crystal & system & method & remark & log10 of the uptake rate on Ru covered with O relative to that on SiO2, 150 °C & log10 of the uptake rate on Ru covered with O relative to that on SiO2, 250 °C & log10 of the uptake rate on Ru covered with O relative to that on SiO2, 350 °C \\
\hline
Ru(0001) with a quarter monolayer of hcp-hollow O in a (2×2) cell, compared with amorphous SiO2 at 4.1 OH nm⁻² & initial uptake of (cyclopentadienyl)tris(dimethylamido)hafnium with no inhibitor, precursor pressure of 10 Pa & transition-state theory on optB88-vdW//r²SCAN+rVV10 (no better than guessing on published processes) & r2SCAN+rVV10 missed its lab check on sticking probabilities; first steps on ideal surfaces, not a film's selectivity; one patch of a glass that a learned potential made; the slab has a lower form; this approach missed its lab check on selectivity; uptake on O-covered Ru may be too high & 0.0 & 0.0 & 0.0 \\